Formula	Symmetry	Case	Theory	Remark	Result
TbCu4In	F-43m	Y substituting for Tb, 1 in 4	DFT (PBEsol)	-	density of states within about 0.4 eV of the Fermi energy 0.886 states/eV per atom; spin polarization near the Fermi level -81.60 %; total spin magnetic moment of the cell 18.04 μ_B; highest spin moment of any atom 5.874 μ_B
orthorhombic ordered Mg3Si1.5Ge0.5	No. 38	-	DFT-LDA	-	density of states within about 0.4 eV of the Fermi energy 0.284 states/eV per atom
tetragonal ZnY3	No. 123	zinc-site copper, 1/8 substitution	HISS	-	density of states within about 0.4 eV of the Fermi energy 0.910 states/eV per atom
rhombohedral Sn2Mg	No. 155	neutral tin vacancy (next to 6 Mg and 6 Sn), 24-atom simulation cell	DFT-LDA	doubtful	density of states within about 0.4 eV of the Fermi energy 0.472 states/eV per atom
triclinic Ga5Rh3	No. 2	gallium-site cadmium (site 3 of 5), 1/20 substitution	r2SCAN+SOC	-	density of states within about 0.4 eV of the Fermi energy 0.249 states/eV per atom
tetragonal CoFe2Mn2	No. 139	-	vdW-DF2	-	density of states within about 0.4 eV of the Fermi energy 1.324 states/eV per atom; spin polarization near the Fermi level 13.42 %; highest spin moment of any atom 2.463 μ_B
orthorhombic NiCoSi	No. 62	cobalt-site magnesium, 1/8 substitution	DFT-LDA	-	density of states within about 0.4 eV of the Fermi energy 0.646 states/eV per atom
La4RhPd	P4/mcc	neutral La vacancy, 24-atom cell	DFT (r2SCAN)	-	density of states within about 0.4 eV of the Fermi energy 1.032 states/eV per atom
trigonal Al4CuAg	No. 156	neutral silver antisite on the aluminum site (site 4 of 4), 24-atom simulation cell	OFR2	-	density of states within about 0.4 eV of the Fermi energy 0.324 states/eV per atom
Ba3AlSb2O9	P-3m1	-	mBEEF	-	density of states within about 0.4 eV of the Fermi energy 0.063 states/eV per atom
orthorhombic Ni2ZrSi2	No. 69	-	HISS	-	density of states within about 0.4 eV of the Fermi energy 0.340 states/eV per atom
tetragonal SnSr2Sb2	No. 127	neutral tin vacancy, 30-atom simulation cell	DFT-LDA	-	density of states within about 0.4 eV of the Fermi energy 0.447 states/eV per atom
cubic CuCo4Zr	No. 216	-	hybrid DFT (HSE06)	-	density of states within about 0.4 eV of the Fermi energy 0.462 states/eV per atom; spin polarization near the Fermi level -20.07 %; highest spin moment of any atom 1.970 μ_B
tetragonal NiZr4Ge	No. 97	neutral interstitial carbon, 24-atom simulation cell	TM	-	density of states within about 0.4 eV of the Fermi energy 1.021 states/eV per atom
Ba5Al5Si	P-6m2	neutral Ba vacancy (16-fold site), 44-atom cell	OFR2	-	density of states within about 0.4 eV of the Fermi energy 0.554 states/eV per atom
V6IrRh	Pm-3	-	BLYP	-	density of states within about 0.4 eV of the Fermi energy 0.927 states/eV per atom
hexagonal NbSe2	No. 194	selenium-site bismuth (site 2 of 2), 1/32 substitution	HISS	doubtful: the cells may differ in a second way, such as a distortion that only some of them made, so their differences needn't come from the stated change	density of states within about 0.4 eV of the Fermi energy 0.448 states/eV per atom
tetragonal NiTiGe	No. 129	neutral titanium antisite on the nickel site, 24-atom simulation cell	r2SCAN+rVV10	-	density of states within about 0.4 eV of the Fermi energy 0.600 states/eV per atom
trigonal ordered Hf0.8Zr0.2Se1.2Te0.8	No. 156	neutral interstitial oxygen, 45-atom simulation cell	HSE06+D3(BJ)	-	density of states within about 0.4 eV of the Fermi energy 0.090 states/eV per atom
Au4AgCu2	Pbam	neutral Ag-on-Cu antisite, 28-atom cell	DFT (r2SCAN)	-	density of states within about 0.4 eV of the Fermi energy 0.291 states/eV per atom
orthorhombic In2Al2NPAs2	No. 25	-	GAM	-	density of states within about 0.4 eV of the Fermi energy 0.066 states/eV per atom; ΔE_mix vs. Pmm2 In4NPAs2 and Pmm2 Al4NPAs2 52.34 meV/atom
rhombohedral Sn6CuNi	No. 148	nickel-site palladium, 1/4 substitution	HSE12	-	density of states within about 0.4 eV of the Fermi energy 0.346 states/eV per atom
trigonal Y3SeS2	No. 164	neutral yttrium vacancy (next to 3 S and 3 Se), 24-atom simulation cell	WC	-	density of states within about 0.4 eV of the Fermi energy 0.395 states/eV per atom
tetragonal ZrHfCN	No. 119	-	r2SCAN+SOC	-	density of states within about 0.4 eV of the Fermi energy 0.229 states/eV per atom